Computed values

At the B2GP-PLYP-D3(BJ)//ωB97X-D3(BJ) level, the gas-phase dissociative ionization e⁻ + HfI(NMe2) → HfI + NMe2⁺ (rearranged) + 2 e⁻ (remark: not checked against measurements; spin-contaminated) shows a thermochemical threshold E_th(0 K) of 10.05 eV.
At the r2SCAN-D4//ωB97X-D3(BJ) level, the gas-phase dissociative ionization e⁻ + V(NtBu)Cl3 → V(NtBu)Cl2 + Cl⁺ + 2 e⁻ (remark: not checked against measurements; the double hybrid and the other functionals disagree) shows a thermochemical threshold E_th(0 K) of 16.85 eV.
At the CCSD(T)//ωB97X-D3(BJ) level, the gas-phase ion-pair formation e⁻ + HfCl4(NCMe) → HfCl4⁻ + MeCN⁺ + e⁻ (NCMe: acetonitrile) (remark: not checked against measurements) shows a thermochemical threshold E_th(0 K) of 11.74 eV.
At the ωB97M-V//ωB97X-D3(BJ) level, the gas-phase ion-pair formation e⁻ + ScH(NMe2)2 → Sc(NMe2)2⁺ + H⁻ + e⁻ (remark: not checked against measurements) shows a thermochemical threshold E_th(0 K) of 7.78 eV.
At the CCSD(T)//ωB97X-D3(BJ) level, the gas-phase dissociative ionization e⁻ + GaMe(Me-amd) → Ga(Me-amd)⁺ + CH3 + 2 e⁻ (Me-amd: N,N'-dimethylacetamidinato) (remark: not checked against measurements) shows a thermochemical threshold E_th(0 K) of 8.63 eV.
At the CCSD(T)//ωB97X-D3(BJ) level, the gas-phase dissociative electron attachment e⁻ + InCl(OtBu) → In(OtBu)⁻ + Cl (remark: not checked against measurements) shows a thermochemical threshold E_th(0 K) of 1.81 eV.
At the r2SCAN-D4//ωB97X-D3(BJ) level, the gas-phase dissociative ionization e⁻ + Sn(OH)(iPr-amd) → Sn(iPr-amd) + OH⁺ + 2 e⁻ (iPr-amd: N,N'-diisopropylacetamidinato) (remark: not checked against measurements) shows a thermochemical threshold E_th(0 K) of 16.81 eV.
At the CCSD(T)//ωB97X-D3(BJ) level, the gas-phase dissociative ionization e⁻ + BF3(PMe3) → BF3 + PMe3⁺ + 2 e⁻ (remark: not checked against measurements) shows a thermochemical threshold E_th(0 K) of 8.47 eV.
According to ωB97M-V//ωB97X-D3(BJ), the gas-phase dissociative electron attachment e⁻ + Ti(SiH3)(NMe2)3 → Ti(SiH3)(NMe2)2⁻ + NMe2 (remark: not checked against measurements) has a thermochemical threshold E_th(0 K) of 2.58 eV.
At the PBE0-D3(BJ)//ωB97X-D3(BJ) level, the gas-phase ion-pair formation e⁻ + SiMe3(hfac) → SiMe3⁺ + hfac⁻ + e⁻ (hfac: hexafluoroacetylacetonato) (remark: not checked against measurements) shows a thermochemical threshold E_th(0 K) of 6.66 eV.
At the ωB97M-V//ωB97X-D3(BJ) level, the gas-phase dissociative ionization e⁻ + Zr(NHMe)(NMe2)3 → Zr(NMe2)3⁺ + NHMe + 2 e⁻ (remark: not checked against measurements) shows a thermochemical threshold E_th(0 K) of 9.17 eV.
According to r2SCAN-D4//ωB97X-D3(BJ), the gas-phase ion-pair formation e⁻ + Sb(OH)(OiPr)2 → Sb(OiPr)2⁺ + OH⁻ + e⁻ (remark: not checked against measurements) has a thermochemical threshold E_th(0 K) of 8.75 eV.
According to PBE0-D3(BJ)//ωB97X-D3(BJ), the gas-phase dissociative electron attachment e⁻ + Co(CO)2(NO)(py) → Co(CO)2(py)⁻ + NO (py: pyridine) (remark: not checked against measurements; a ground state's spin is unsure) has a thermochemical threshold E_th(0 K) of 1.16 eV.
According to CCSD(T)//ωB97X-D3(BJ), the gas-phase dissociative ionization e⁻ + TeH(NEt2) → Te(NEt2) + H⁺ + 2 e⁻ (remark: not checked against measurements) has a thermochemical threshold E_th(0 K) of 16.11 eV.
At the B2GP-PLYP-D3(BJ)//ωB97X-D3(BJ) level, the gas-phase dissociative ionization e⁻ + BMe2(SiMe3) → BMe(SiMe3)⁺ + CH3 + 2 e⁻ (remark: not checked against measurements) shows a thermochemical threshold E_th(0 K) of 10.08 eV.
According to CCSD(T)//ωB97X-D3(BJ), the gas-phase dissociative electron attachment e⁻ + SnEt2Cl → SnEtCl⁻ + C2H5 (remark: not checked against measurements) has a thermochemical threshold E_th(0 K) of 0.00 eV.